First-principles data

- CuTi4AgPt4 (space group Pmm2): EAM (force field) shear modulus (Hill average) 38.75 GPa, Young's modulus (Hill average) 106.9 GPa, highest zone-centre vibration of the computed cell 264.1 cm⁻¹, Poisson's ratio (Hill average) 0.380, longitudinal speed of sound in a polycrystal 4.076 km/s, transverse speed of sound in a polycrystal 1.795 km/s
- SnMgPAs (space group Cc): DFT-PBEsol volume 26.1 Å³ per atom
- Cd5Se4Te (space group C2/m): PET-OMAD-S (machine-learned potential) shear modulus (Hill average) 28.36 GPa, Young's modulus (Hill average) 73.83 GPa, Poisson's ratio (Hill average) 0.302, longitudinal speed of sound in a polycrystal 3.735 km/s, transverse speed of sound in a polycrystal 1.990 km/s, elastic Debye temperature 231.7 K
- ZrV2C2 (space group R-3m): vdW-DF3-opt1 formation energy -0.60 eV per atom